Simulation summary

[HISS] RbMgRhCl₆ in P312, no. 149: calculated VBM–CBM gap = 4.50 eV
[TASK] Cs₂MgI₄ in I4/mmm, no. 139, (100) surface plane, 14.5 Å thin film: calculated VBM–CBM gap = 4.38 eV
[GLLB-SC] zinc-blende cadmium(II) selenide in F4̄3m, no. 216: calculated VBM–CBM gap = 1.38 eV; vs observed: band gap = 1.67 eV (zincblende)
[r2SCAN+D3(BJ)] In₂AlNAs₂ in I4̄m2, no. 119: calculated VBM–CBM gap = 0.00 eV
[PBE0] rock-salt potassium iodide: calculated VBM–CBM gap = 5.66 eV; vs observed: band gap = 6.0 eV (rocksalt)
[DFT (PBEsol)] Pb2HgS2I2 in C2/m, (010) surface, 11.1 Å film: calculated VBM–CBM gap = 2.05 eV
[DFT (PBEsol)] HoCuS2 in Pnma (remark: not the ground state): calculated VBM–CBM gap = 0.00 eV
[hybrid DFT (HSE06)] La₃Cu in Imm2, no. 44, (100) surface plane, 7.2 Å thin film: calculated VBM–CBM gap = 0.00 eV